Li8ZrO6 (R-3): calculated and measured properties

### Density
| source | value | notes |
|---|---|---|
| GGA-PBE | 2.957 g/cm³ | calculated |
| HSE06 hybrid DFT | 3.05 g/cm³ | calculated |
| GGA-PBEsol | 3.04 g/cm³ | calculated |
| r2SCAN meta-GGA | 3.04 g/cm³ | calculated |
| experiment | 2.99 g/cm³ | - |

### Formation energy
| source | value | notes |
|---|---|---|
| SevenNet-l3i5+D3(BJ) (machine-learned potential) | -2.306 eV/atom | calculated |
| r2SCAN meta-GGA | -2.382 eV/atom | calculated |
| HSE06 hybrid DFT | -2.281 eV/atom | calculated |
| GGA-PBEsol | -2.28 eV/atom | calculated |
| experiment | -3564.8 kJ/mol, or -2.4631 eV/atom | formation enthalpy, 298 K |